[r²SCAN] YCoC in P4_2/mmc: ρ = 5.79 g/cm^3, cohesive energy per atom = 5.86 eV atom⁻¹, total DOS at the Fermi energy = 0.325 per eV per atom
[r²SCAN] Mn3Al2B3 in Cmcm: ρ = 5.25 g/cm^3, E_hull (compound itself excluded from the hull) = 12 meV per atom, cohesive energy per atom = 4.79 eV atom⁻¹, total DOS at the Fermi energy = 0.28 per eV per atom
[r²SCAN] cadmium polonide in P6_3mc: magnetic moment per atom = 0.00 μ_B/atom
[r2SCAN+rVV10] Ni3In2Bi5 in P2_1/m: enthalpy of formation = -0.02 eV atom⁻¹